Within DD-RSH-CAM, interstitial O in YAl3N4 (Cm) (an ordered alloy) (remark: a lower state may be missing; a further charge may be stable; this method missed its lab check) is found to have a maximum stable charge state of 2 e.
N on O's site next to P on Si's site in ZrSiO4 (I41/amd) (charge 0, Cs symmetry, local vibrational mode: the highest of 2, mainly a stretch of P-N) was studied in RPBE at r2SCAN's lattice (remark: its lab check passed, but had no case like this), where its vibrational frequency in the harmonic approximation equals 1167 cm-1.
An Y<sub>Zr</sub>-Y<sub>Zr</sub> pair in monoclinic zirconium oxide (P2<sub>1</sub>/c) (q = 0) was studied in r2SCAN (remark: such values missed their lab check), where its initial-state O 1s core-level binding energy shift relative to the pristine crystal for an atom 1.3 Å from the defect center equals -0.30 eV, its initial-state O 1s core-level binding energy shift relative to the pristine crystal for an atom 2.0 Å from the defect center equals 2.29 eV, its initial-state O 1s core-level binding energy shift relative to the pristine crystal for an atom 2.5 Å from the defect center equals -0.28 eV, its initial-state O 1s core-level binding energy shift relative to the pristine crystal for an atom 2.8 Å from the defect center equals -0.16 eV, its initial-state O 1s core-level binding energy shift relative to the pristine crystal for an atom 2.9 Å from the defect center equals -0.11 eV and its initial-state O 1s core-level binding energy shift relative to the pristine crystal for an atom 3.0 Å from the defect center equals -0.13 eV.
Within LC-ωPBE-D3(BJ)/SMD//B3LYP-D4, the wet-etch step in which HF and H<sub>3</sub>O⁺ in water jointly break the Si-N bond of the SiCN cluster model Si(NH<sub>2</sub>)<sub>3</sub>-N(CH<sub>3</sub>)SiH<sub>3</sub> (extra explicit H2O: 3, etchant: 1 mol/L, preassociated, mechanism: associative) (remark: this method missed its lab check; in ωB97M-V/SMD it lies below a neighboring minimum, so is no barrier from that side) is found to have a ΔG(TS5) vs. separated reactants (H transfer, 25 °C) of -132.3 kJ/mol.
A Zn atom (bonded to 4 O; 2.96 Å from the defect) at an O vacancy holding one H (charge -1; as H on metal; the missing O was bonded to 2 Ga and 1 Zn; nearest metals Ga at 1.4 Å, Zn at 1.9 Å, Ga at 2.3 Å, Ga at 3.0 Å and Zn at 3.4 Å) in InGaZnO<sub>4</sub> in the amorphous state was studied in r2SCAN (remark: not checked against measurements; a learned potential made the glass; it may ionize in a larger cell; metals trap two of the electrons, and in HSE06 such forms are almost never as stable as charge +1; without the cell's charged background, about 0.2 eV higher per unit of positive charge; with the core hole its sign may differ), where its initial-state chemical shift of the Zn 1s binding energy from its mean in the defect-free film equals -0.10 eV and its initial-state contribution to the Zn 1s binding energy shift, referenced to the same atom with no defect present equals -0.10 eV.
Within HSE06, a P<sub>Si</sub>-V<sub>C</sub> pair in 3C-carborundum (F-43m) (3C polytype, charge +2, spin 1/2, about C3v symmetry, nucleus: Si with 4 C at 1.87 to 1.91 Å, 3.03 Å from the atom with the most spin, mean of 3 alike) (remark: the isotropic part lacks core polarization) is found to have a ²⁹Si HFC A<sub>xx</sub> (principal value of smallest magnitude) of -15.6 MHz, an intermediate-magnitude principal value of the ²⁹Si hyperfine tensor of -16.0 MHz and a largest-magnitude principal component of A(²⁹Si) of -25.5 MHz.
Within r2SCAN ΔSCF on r2SCAN+rVV10 geometries, a surface Hf atom (bonded to 3 O and 4 F, and to Cl of the adsorbate; 2.1 Å below the adsorbate-free surface's top heavy atom) beside intact adsorbed AlMe2Cl on fluorinated (-111) surface of monoclinic HfO<sub>2</sub> with 18.3 F atoms per nm² (adsorbed at a surface density of 0.76 × 10¹⁴ per cm²) (remark: its lab check passed, but had no case like this; the surface is metastable, as it has a lower form; a bond of the surface opens; less sure, as electrons probably drifted into a level that the hole pulls down; less sure for a transition metal in a compound) is found to have a Hf 4f7/2 chemical shift referenced to the substrate's own Hf 4f7/2 line of 0.97 eV and a ΔBE_final(Hf 4f7/2) vs. substrate peak of 0.11 eV.
Within HSE06, Mn<sub>Si</sub> in zinc-blende SiGe (F-43m) (an ordered alloy, charge 0, spin 3/2, about C3v symmetry, nucleus: Ge with 3 Si at 2.37 to 2.40 Å and 1 Mn at 2.51 Å, 2.51 Å from the atom with the most spin, mean of 3 alike) (remark: may be spin-contaminated; sensitive to the k-mesh) is found to have a N↑ − N↓ in the atom's Voronoi cell of -0.208 electrons, a s-projected spin magnetization within the atom's PAW sphere of -0.017 electrons, a PAW-sphere p spin population of the atom of -0.141 electrons and a d-orbital spin population in the atom's PAW sphere of 0.005 electrons.
HCOOH* → HCOO* + H* on Mo(321) precovered with 5.4 I/nm² (1.11 nm² of surface per periodic cell) was studied in rev-vdW-DF2 (remark: this method missed its lab check on clean surfaces' barriers), where its change in transition-state energy from the clean surface, with both energies relative to the gas equals 0.95 eV.
C on Al's site next to Ca on Al's site in alpha-Al2O3 (R-3c) (charge -3, spin 1/2, about C1 symmetry, nucleus: O with 1 C at 1.46 Å and 3 Al at 1.88 to 2.07 Å, 1.46 Å from the atom with the most spin) was studied in HSE06, where its ¹⁷O principal hyperfine coupling constant (smallest in magnitude) equals -6.86 MHz, its ¹⁷O HFC principal value A<sub>ii</sub> (second largest in magnitude) equals -8.42 MHz, its ¹⁷O A-tensor eigenvalue of largest magnitude equals -35.2 MHz and its core-polarisation term of the isotropic ¹⁷O HFCC equals 5.13 MHz.
Within PBEsol ΔSCF on r2SCAN+rVV10 geometries, an N atom (bonded to H and 2 C, and to Rh of the surface) of intact adsorbed HNEt2 on clean (111) surface of rhodium (adsorbed at a surface density of 1.01 × 10¹⁴ per cm²) (remark: not checked against measurements) is found to have a core-level N 1s binding-energy shift (relative to N bonded to H and 2 C in gaseous HNEt2, after adding the adsorbate-free surface's work function) of 0.40 eV.
An In atom (with a share of the trapped electrons; neighbours O at 2.16, 2.17, 2.22 and 2.34 Å; nearest metal Zn at 2.80 Å; 1.85 Å from the defect) at an O vacancy holding one H (charge -1; as H on metal; the missing O was bonded to 2 In and 2 Zn; nearest metals In at 1.9 Å, Zn at 2.1 Å, Zn at 2.1 Å, In at 2.2 Å and Zn at 3.5 Å) in amorphous ternary oxide containing indium and zinc in a mole ratio of 1 to 2 was studied in r2SCAN ΔSCF (remark: not checked against measurements; a learned potential made the glass; it may ionize in a larger cell; metals trap two of the electrons, and in HSE06 such forms are almost never as stable as charge +1; without the cell's charged background, about 0.2 eV higher per unit of positive charge), where its ΔE<sub>B</sub>(In 3d) with respect to the pristine-film In average equals -0.69 eV.